Calculated properties

* cubic Al20Ti2Pr in Fd-3m: r2SCAN (remark: 4f moments left out) net spin moment 0.00 Bohr magnetons per atom
* hexagonal Ga2Zr3N2 in P-6m2: r2SCAN net spin moment 0.00 Bohr magnetons per atom
* trigonal Ag5Cl in P-3m1: r2SCAN net spin moment 0.00 Bohr magnetons per atom
* ScHfCN in P4/mmm: r2SCAN net spin moment 0.00 Bohr magnetons per atom
* monoclinic Zn8Cd7GdAsTe7Se8 in Cm: r2SCAN+rVV10 (remark: the magnetic order is undecided) net spin moment 0.22 Bohr magnetons per atom
* Tl3CdBr2Cl3 in C2/m: r2SCAN+rVV10 net spin moment 0.00 Bohr magnetons per atom
* orthorhombic La4GeS2 in Cmcm: r2SCAN (remark: the magnetic order is undecided) net spin moment 0.11 Bohr magnetons per atom
* monoclinic Ba3CsSi4 in P2_1/m: r2SCAN+rVV10 net spin moment 0.00 Bohr magnetons per atom
* orthorhombic BeZnHgTe3 in Pmn2_1: r2SCAN+rVV10 net spin moment 0.00 Bohr magnetons per atom
* tetragonal Pt5Sc4 in P4/m: r2SCAN net spin moment 0.00 Bohr magnetons per atom
* trigonal Hf3AlLaSr5Ge2O18 in P3: r2SCAN net spin moment 0.00 Bohr magnetons per atom
* monoclinic Ga4Zn2Se5S3 in P2_1: r2SCAN net spin moment 0.00 Bohr magnetons per atom
* Ti10O19 in C2/m: r2SCAN (remark: the magnetic order is undecided) net spin moment 0.04 Bohr magnetons per atom
* triclinic FeNaAs2O7 in P-1: r2SCAN+U net spin moment 0.00 Bohr magnetons per atom
* tetragonal Ru4Ta7Ba in P4/nmm: r2SCAN net spin moment 0.00 Bohr magnetons per atom
* monoclinic OsGdSr2O6 in C2/m: r2SCAN net spin moment 0.00 Bohr magnetons per atom
* NiCu2Al3 in R-3m: r2SCAN net spin moment 0.00 Bohr magnetons per atom
* tetragonal ZnRh2Co in P4/mmm: r2SCAN net spin moment 0.93 Bohr magnetons per atom
* cubic Cs2SiI6 in Fm-3m: r2SCAN net spin moment 0.00 Bohr magnetons per atom
* trigonal Ni2MgGe2 in P-3m1: HSE06 net spin moment 0.00 Bohr magnetons per atom
* orthorhombic W6Ti4O25 in Cmc2_1: r2SCAN+U net spin moment 0.00 Bohr magnetons per atom
* monoclinic IrRh2Cu3O6 in C2/m: r2SCAN net spin moment 0.00 Bohr magnetons per atom
* tetragonal MoHfO4 in I4_1md: r2SCAN net spin moment 0.33 Bohr magnetons per atom
* trigonal AlCu2LaS4 in P3_121: r2SCAN+rVV10 net spin moment 0.00 Bohr magnetons per atom